{"formula": "cubic MgZrZn2", "sg": "Fm-3m, #225", "case": "(110)-oriented surface, 16.1 Å thick", "xc": "r²SCAN+D3(BJ)", "surface energy [J/m2]": 1.57}
{"formula": "rhombohedral K3Na3As2PH3", "sg": "R3, #146", "xc": "mTASK", "hole mass (harmonic mean over directions) [m_e]": 1.314}
{"formula": "hexagonal CaHgO2", "sg": "P63/mmc, #194", "case": "(11-20)-oriented surface, 8.9 Å thick", "xc": "SOGGA", "remark": "doubtful: it includes the strain energy of another functional's geometry", "surface energy [J/m2]": 0.61}
{"formula": "orthorhombic Nb4GaTe6Se2", "sg": "Imm2, #44", "case": "neutral niobium-on-tellurium antisite defect (Nb_Te) (site 2 of 3), relative to the pure elements, supercell of 26 atoms", "xc": "r²SCAN+SOC", "remark": "doubtful: it includes the strain energy of another functional's geometry", "formation energy [eV]": 3.05}
{"formula": "tetragonal TiVN", "sg": "P4/nmm, #129", "xc": "BEEF-vdW", "density of states within about 0.2 eV of the Fermi level [states/eV per atom]": 0.497}
{"formula": "orthorhombic Mn2CoSi", "sg": "Pmmm, #47", "case": "antimony dopant on a silicon site (Sb_Si), 1-in-8 replacement", "xc": "DFT (PBEsol)", "density of states within about 0.4 eV of the Fermi level [states/eV per atom]": 0.700, "spin polarisation near the Fermi level [%]": 59.61, "net spin moment of the cell [μB]": 24.92, "largest spin moment on one atom [μB]": 2.680}
{"formula": "orthorhombic ordered In0.5Ga0.5As", "sg": "Pmm2, #25", "case": "cadmium dopant on an indium site (Cd_In) (site 1 of 2), 1-in-6 replacement", "xc": "r²SCAN+D3(BJ)", "substitution energy [eV]": 0.96}
{"formula": "hexagonal SrNiCuSi", "sg": "P-6m2, #187", "case": "(11-20)-oriented surface, 4.0 Å thick", "xc": "GAM", "remark": "doubtful", "density of states within about 0.2 eV of the Fermi level [states/eV per atom]": 0.873}
{"formula": "trigonal ZrMo3S5Te3", "sg": "P3m1, #156", "case": "selenium dopant on a sulfur site (Se_S) (site 4 of 5), 1-in-20 replacement", "xc": "r²SCAN-L", "density of states within about 0.4 eV of the Fermi level [states/eV per atom]": 0.227, "spin polarisation near the Fermi level [%]": 23.80, "net spin moment of the cell [μB]": 3.189, "largest spin moment on one atom [μB]": 0.397}
{"formula": "trigonal ScCu8Sn3", "sg": "P3m1, #156", "case": "neutral tin vacancy (V_Sn) (next to 12 Cu and 4 Sn), relative to the pure elements, supercell of 36 atoms", "xc": "PET-MAD-S 1.6 (machine-learned potential)", "formation energy [eV]": -0.09}
{"formula": "cubic Ta4SiSe8", "sg": "F-43m, #216", "case": "(001)-oriented surface, 15.5 Å thick", "xc": "DFT-LDA", "density of states within about 0.2 eV of the Fermi level [states/eV per atom]": 0.362}
{"formula": "Au3Sb2", "sg": "R-3m", "case": "(11-20) surface, 5.9 Å film", "xc": "HSE06 hybrid DFT", "work function [eV]": 4.45}
{"formula": "trigonal SrPt2Si", "sg": "P3212, #153", "case": "lanthanum dopant on a strontium site (La_Sr), 1-in-9 replacement", "xc": "PET-MAD-S 1.6 (machine-learned potential)", "substitution energy [eV]": -0.72}
{"formula": "Cd3HgSe4", "sg": "Amm2", "xc": "vdW-DF3-opt1", "remark": "doubtful: it includes the strain energy of another functional's geometry", "formation energy [eV/atom]": -0.48}
{"formula": "monoclinic ordered Hf0.8Zr0.2Se2", "sg": "C2/m, #12", "case": "2D sheet, 1 ML", "xc": "CHGNet 0.3.0+D3(BJ) (machine-learned potential)", "cleavage energy [J/m2]": 0.43}
{"formula": "trirutile WV2O6", "case": "(001)-oriented surface, 17.2 Å thick", "xc": "DFT (PBEsol)", "density of states within about 0.2 eV of the Fermi level [states/eV per atom]": 0.551, "largest spin moment on one atom [μB]": 1.324}
{"formula": "orthorhombic LaCuO3", "sg": "Ama2, #40", "xc": "HSE06 hybrid DFT", "lattice constant a [Å]": 5.409, "lattice constant b [Å]": 12.71, "lattice constant c [Å]": 4.027, "density [g/cm³]": 6.009, "mean distance to the nearest neighbour [Å]": 1.944, "shortest distance between two atoms [Å]": 1.796}
{"formula": "tetragonal LiLuS2", "sg": "I41/amd, #141", "case": "(101)-oriented surface, 9.5 Å thick", "xc": "MACE-MPA-0 (machine-learned potential)", "surface energy [J/m2]": 0.53}
{"formula": "MgSnN2 (magnesium tin nitride)", "case": "(100) slab, ~9 Å slab cut parallel to {10-10} of the hexagonal parent structure, with Pb occupying the outermost Sn sites", "xc": "r2SCAN meta-GGA", "electron affinity [eV]": 4.70}
{"formula": "cubic boron arsenide", "sg": "F-43m, #216", "case": "nickel dopant on a boron site (Ni_B), 1-in-27 replacement", "xc": "CAM-B3LYP", "remark": "doubtful", "calculated widest gap near the Fermi level [eV]": 0.716, "net spin moment of the cell [μB]": 0.500, "largest spin moment on one atom [μB]": 0.377, "expt.": "undoped BAs (zincblende, F-43m): band gap 1.82 eV"}
{"formula": "orthorhombic Ag2ZnSiS4", "sg": "Pmn21, #31", "case": "(110)-oriented surface, 10.0 Å thick", "xc": "PET-OMat-S (machine-learned potential)", "surface energy [J/m2]": 0.15}
{"formula": "hexagonal Y6MnSn2", "sg": "P-62m, #189", "case": "(10-10)-oriented surface, 14.0 Å thick", "xc": "HISS", "density of states within about 0.2 eV of the Fermi level [states/eV per atom]": 0.465, "spin polarisation near the Fermi level [%]": -77.27, "largest spin moment on one atom [μB]": 4.531}
{"formula": "Hf2Pt9Sb", "sg": "P4/mmm", "case": "Sc substituting for Hf, 1 in 4", "xc": "r2SCAN meta-GGA", "density of states within about 0.4 eV of the Fermi level [states/eV per atom]": 0.348}
{"formula": "monoclinic Ag5Al3", "sg": "C2/m, #12", "xc": "DFT (PBEsol)", "density of states within about 0.2 eV of the Fermi level [states/eV per atom]": 0.248}
{"formula": "tetragonal SrMgAg5", "sg": "I-4m2, #119", "case": "(100)-oriented surface, 7.2 Å thick", "xc": "r²SCAN+SOC", "remark": "doubtful", "density of states within about 0.2 eV of the Fermi level [states/eV per atom]": 0.354}
{"formula": "In3GaSe4", "sg": "P-6m2", "case": "Sb substituting for Se (site 1 of 4), 1 in 24", "xc": "r²SCAN+D3(BJ)", "remark": "doubtful", "net spin moment of the cell [μB]": 0.125, "largest spin moment on one atom [μB]": 0.034}
{"formula": "monoclinic ordered GeSb2Se1.5Te2.5", "sg": "Cm, #8", "case": "bismuth dopant on a tellurium site (Bi_Te) (site 5 of 5), 1-in-15 replacement", "xc": "r²SCAN+rVV10", "calculated widest gap near the Fermi level [eV]": 0.298, "calculated gap between filled and empty levels [eV]": 0.000}
{"formula": "Zr3Co2Sn3", "sg": "P-62m", "xc": "r2SCAN meta-GGA", "lattice constant a [Å]": 7.214, "lattice constant c [Å]": 3.372, "density [g/cm³]": 8.170, "mean distance to the nearest neighbour [Å]": 2.746, "mean distance from Co to its 9 nearest neighbours [Å]": 2.756}
{"formula": "trigonal Pd6SnTe2", "sg": "P31m, #157", "case": "bromine dopant on a tellurium site (Br_Te), 1-in-12 replacement", "xc": "DFT (PBEsol)", "lattice constant a [Å]": 7.412, "lattice constant c [Å]": 3.256, "mean distance from the doped site to its 11 nearest neighbours [Å]": 2.907, "change in volume per atom [%]": -0.153}
{"formula": "orthorhombic CuHgSI", "sg": "Pna21, #33", "case": "(010)-oriented surface, 8.3 Å thick", "xc": "r²SCAN+SOC", "electron affinity [eV]": 4.07}
{"formula": "monoclinic SrPt2In2", "sg": "C2/m, #12", "case": "(110)-oriented surface, 12.1 Å thick", "xc": "r2SCAN meta-GGA", "surface energy [J/m2]": 0.98}
{"formula": "L21 Co2FeAl", "case": "antimony dopant on an iron site (Sb_Fe), 1-in-8 replacement", "xc": "HSEsol", "net spin moment of the cell [μB]": 37.06, "largest spin moment on one atom [μB]": 3.193}